First-principles data

Task: estimate the DFT (PBEsol) result for ordered MgS₀.₆₂₅Se₀.₃₇₅ [P3m1, #156].
Answer: electron band mass 0.23 m_0